Crystal & Space group & System & Method & Remark & Result \\
\hline
the reaction HCHO* → CH2* + O* on Al-terminated Al3Ti(110) & - & - & rev-vdW-DF2 & - & d(C–O) at the transition state for the bond being cleaved 1.78 Å; magnitude of the TS imaginary frequency with the slab atoms held fixed 526 cm^-1; transition-state net Bader charge of the adsorbate -1.82 e; ΔE_ZPE‡ for the forward reaction -0.08 eV \\
BaGe (barium monogermanide) & Cmcm, no. 63 & cell edges c, a, b in order of increasing length & r2SCAN + Boltzmann transport with electron-phonon scattering & this method missed its lab check on Hall coefficients for a constant mean free path; so anisotropic that a polycrystal's value can lie far from the mean & ordinary Hall coefficient R_0 at 295 K in a weak field parallel to a (negative for electron-like carriers) -14.3 ×10⁻¹⁰ m³/C; low-field ordinary Hall constant at 295 K for a field applied along the b direction (positive if hole-like) 14.6 ×10⁻¹⁰ m³/C; low-field ordinary R_H (295 K, H ∥ c) -46.1 ×10⁻¹⁰ m³/C; ordinary Hall coefficient R_0 in the weak-field limit at 295 K, averaged over directions (negative for electron-like carriers) -15.3 ×10⁻¹⁰ m³/C; lattice-scattering-limited Hall mobility at 295 K based on averages over directions 23 cm² V⁻¹ s⁻¹ \\
Ti-terminated C49 TiSi2(010) / 7 atomic planes of N-terminated rock-salt TiN(111) / Ti-terminated C49 TiSi2(010) junction & - & bottom → top, 3:5:3 surface cells, ε_max = 2.2%, close-packed rows ∥ & r2SCAN & an idealized interface; a lower structure may exist & interlayer spacing at the TiN/top TiSi2 interface 1.26 Å; shortest N-Si distance across the top TiN/TiSi2 interface 1.77 Å; shortest N-Ti distance across the top TiN/TiSi2 interface 2.00 Å; shortest Ti-Si distance across the top TiN/TiSi2 interface 3.01 Å; shortest Ti-Ti distance (between the TiN and the upper TiSi2) 2.85 Å \\
reaction of adsorbed Al(C2H5)3 with adsorbed TiI4 to give adsorbed Al(C2H5)3I and adsorbed TiI3 on Al-terminated γ-TiAl(110) & - & - & harmonic transition-state theory on rev-vdW-DF2 & this method missed its lab check on barriers; only an estimate, as no saddle converged & base-10 logarithm of the per-site reverse rate constant in s⁻¹ at 300 °C and unit coverages 1.1 \\
the reaction CH3OH* → CH3* + OH* on Al-terminated θ-CuAl2(001) & - & - & optB88-vdW//rev-vdW-DF2 & the same calculation in rev-vdW-DF2 missed its lab check & reaction barrier measured from the adsorbed reactant 1.04 eV; energy of the activated complex relative to the reactant in the gas phase 0.21 eV \\
P-4m2 phase of Si3Ge in which indium substitutes for 4.17% of the silicon atoms (1.5×10²¹ dopants per cm³) & - & ordered alloy, periodic array of neutral dopants, site beside 2 Si and 2 Ge, at the undoped r2SCAN lattice, site symmetry mm2, no spin-orbit coupling & HSE06 on r2SCAN geometries & not checked against measurements; another form is close in energy, and other methods may prefer it & retained spectral weight (unfolded band, Fermi surface) 64 %; relative In weight in the band's Fermi-surface states 11 %; site-projected band weight at the Fermi surface (replaced atom, before doping) 2.8 % \\
amorphous mixed oxide of indium, gallium and zinc in the atomic proportions 3:2:1 & - & O atom (bonded to 3 In and 1 Ga; 2.66 Å from the defect) at an O vacancy (charge 0; the missing O was bonded to 2 In and 2 Ga; nearest metals In at 2.1 Å, In at 2.1 Å, Ga at 2.1 Å, Ga at 2.4 Å and In at 3.5 Å) & r2SCAN & such values missed their lab check; a learned potential made the glass; the sign means little, as η is near 1 & ¹⁷O C_Q 2.32 MHz; electric-field-gradient (EFG) asymmetry η 0.92 \\
amorphous oxide of In and Zn in the atomic ratio 1:3 & - & Zn atom (bonded to 4 O at 1.90 to 2.18 Å), pristine, quenched model 3 & LAK on r2SCAN geometries & such values missed their lab check; a learned potential made the glass & ⁶⁷Zn quadrupole coupling constant (C_Q) 28.6 MHz \\
gaseous InMe2(SiMe3) & - & name: dimethyl(trimethylsilyl)indium & ωB97X-D3(BJ) & - & centre-to-ligand In–C distance 2.161 Å; In–Si separation 2.549 Å; bond angle ∠(C–In–C) 113 °; smallest C–In–Si valence angle 123 °; max. bond angle C-In-Si 124 ° \\
third transition state in the aqueous cleavage of the Si-N bond of Si(NH2)3-NHSi(CH3)3 (a cluster model of SiCN) by F⁻ & - & 3 further explicit waters, etchant at 1 mol/L, associative path; at this point: Si-N breaks & ωB97M-V/SMD//B3LYP-D4 & - & Wiberg bond index of the Si–N bond to the leaving group 0.17; IAO net charge q(Si) of the central atom 1.81 e; IAO partial charge of the leaving nitrogen atom -0.98 e \\
a-InGaZnO4 & - & O atom (bonded to 2 Ga and 1 Zn; 3.70 Å from the defect) at an O vacancy holding one H (charge +1; as H on metal; the missing O was bonded to 2 Ga and 2 Zn; nearest metals Zn at 1.7 Å, Ga at 1.7 Å, Ga at 2.3 Å, Zn at 2.6 Å and Zn at 3.6 Å) & r2SCAN & not checked against measurements; a learned potential made the glass; without the cell's charged background, about 0.2 eV higher per unit of positive charge; with the core hole its sign may differ & initial-state contribution to the O 1s binding energy shift from the average over O atoms in the defect-free film 0.42 eV; initial-state contribution to the O 1s binding energy shift, referenced to the same atom with no defect present 0.06 eV \\
2H-stacked WS2 (P63/mmc) in which niobium substitutes for 4.17% of the tungsten atoms (impurity density 7.7×10²⁰ cm⁻³) & - & neutral dopants periodically arranged in the layered bulk, cell fixed to the undoped r2SCAN+rVV10 one, spin-orbit interaction omitted & LAK on r2SCAN+rVV10 geometries & the same calculation in HSE06 missed its lab check & rigid-band optical mass of the undoped host at the same hole density 0.776 m₀; rigid-band unscreened plasma energy of the pristine host at equal hole density 1.17 eV \\
gas-phase reaction [SiCl2]2 → 2 SiCl2 & - & - & a collision-limit estimate on PBE0-D3(BJ) & not checked against measurements & log10 of the upper limit to the high-pressure-limit rate constant (s⁻¹) at 200 °C 6.1; log10 of the upper limit to the high-pressure-limit rate constant (s⁻¹) at 300 °C 8.2; log10 of the upper limit to the high-pressure-limit rate constant (s⁻¹) at 400 °C 9.6 \\
bare Mo(110) & - & reaction HfCl4 → HfCl3* + Cl* at a full inhibitor layer of pyridine (bound by pyridine → C5H4N* + ½ H2; 4.6 per nm²), less one molecule per cell,, 1.54 nm² cell, gas at 10 Pa & transition-state theory on r2SCAN+rVV10 & not checked against measurements; an unconfirmed saddle; the inhibitors move aside, over an unknown barrier; with estimated vibrations & Arrhenius activation energy of the surface reaction starting from the adsorbed state at 250 °C 0.68 eV; log10 of the attempt frequency for reaction from the adsorbed state in s⁻¹ at 250 °C 13.1; base-10 logarithm of the unimolecular rate constant from the adsorbed state in s⁻¹ at 250 °C 6.5; log10 of the reverse rate constant in s⁻¹ at 250 °C 10.8; log10 of the forward turnover frequency in s⁻¹ at 250 °C, neglecting the reverse reaction 4.1 \\
surface reaction cyclo[CH2CH2CH2CH2CHCH](ads) → cyclo[CH2CH2CH2CHCHCH](ads) + H(ads) on Ir(111) & - & - & rev-vdW-DF2 & not checked against measurements & reaction energy relative to isolated adsorbed species, without coadsorbate interactions -0.57 eV \\
gas-phase reaction Si(iPr)4 → SiH(iPr)3 + propene & - & - & PBE0-D3(BJ) & - & magnitude of the imaginary frequency at the transition state 856 cm^-1; r‡(C···H), breaking 1.479 Å; r‡(Si···C), breaking 2.382 Å; length of the incipient Si-H bond at the first-order saddle point 1.629 Å \\
EBCHDRu/HCOOH thermal ALD process for Ru on Ru(10-15) & - & doses: 10 Pa for 2 s then 100 Pa for 10 s, with 5 s purges, PhEt: ethylbenzene, chd: 1,3-cyclohexadiene & a mean-field microkinetic model on optB88-vdW//rev-vdW-DF2 (worse than guessing on published processes) & this model missed its lab check; every site acts as a step edge in the model; the precursor already loosens a ligand as it lands; the model has no sink for the precursor's carbon, so any that stays limits growth; no sign that the precursor is stable & ALD process window, max. temperature (50–400 °C scanned) 50 °C \\
SiGe (space group F-43m) doped with 7.3×10²⁰ cm⁻³ P occupying 3.12% of the Ge sublattice & - & periodically doped ordered alloy, neutral impurities, r2SCAN cell parameters from before doping, excluding SOC & TASK on r2SCAN geometries & not checked against measurements & calculated energy gap of the pure host crystal 1.105 eV \\
intermetallic Al2Ti & Cmmm, no. 65 & titanium monovacancy, a < b setting & r2SCAN & not checked against measurements; uses lower magnetic states in which it wasn't relaxed & ΔV_m along a 4.4 Å³; effective attempt frequency ν* from the Vineyard formula, a direction 47 THz; magnitude of the imaginary frequency at the saddle point for migration along a 3.8 THz \\
the gas-phase ion-pair formation e⁻ + PH2(NHtBu) → PH2⁻ + NHtBu⁺ (rearranged) + e⁻ & - & - & PBE0-D3(BJ)//ωB97X-D3(BJ) & not checked against measurements & thermochemical threshold at 0 K 6.75 eV \\
reaction SiClBr2I(g) → SiBr2I(g) + Cl(g) & - & - & B2GP-PLYP-D3(BJ)//ωB97X-D3(BJ) & not checked against measurements & dissociation energy at 0 K 4.34 eV \\
amorphous mixed oxide of indium, gallium and zinc in the atomic proportions 2:1:1 & - & O atom (bonded to 2 In, 1 Ga and 1 Zn; to 2 In and 1 Ga without the defect; 3.19 Å from the defect) at interstitial H (charge -1; as a hydroxyl; nearest metals In at 2.4 Å, In at 2.6 Å, Zn at 2.6 Å, In at 2.6 Å and In at 3.3 Å) & LAK on r2SCAN geometries & such values missed their lab check; a learned potential made the glass; it may ionize in a larger cell; metals trap two of the electrons, and in HSE06 such forms are almost never as stable as charge +1 & ¹⁷O C_Q 3.32 MHz \\
a-TiO2 (4.1 OH/nm²) after the reaction O-H* + Ru(EtCp)2 → O-Ru(EtCp)* + EtCpH & - & reaction Ru(EtCp)* + H2 → RuH* + EtCpH, in-plane cell area 1.46 nm² & rev-vdW-DF2//r2SCAN+rVV10 & not checked against measurements; a lower path may exist; includes a rearrangement of the surface; one patch of a glass that a learned potential made; the adsorbed molecule has a nearly broken bond; the saddle may be that of another motion & activation energy E_a referenced to the adsorbed state 3.87 eV \\
perovskite SrTiO3:C (1 C_Ti per 8 f.u.) & - & stress-free, space group P1, pseudocubic axes a ≤ b ≤ c & LDA & the same calculation in PBEsol on the r2SCAN+rVV10 structure missed its lab check & optical relative permittivity parallel to a 5.44; bb component of the electronic dielectric tensor 5.51; clamped-ion dielectric constant in the c direction 5.49 \\